Within GGA-PBEsol, WSi2 (P6/mmm) is found to have a density of 9.622 g/cm³, a mean distance to the nearest neighbour of 2.517 Å, a lattice constant a of 4.311 Å, a lattice constant c of 2.574 Å and a shortest distance from W to another atom of 2.574 Å. Measurements on WSi2 (tetragonal, I4/mmm) find a density of 9.87 g/cm³ (theoretical density).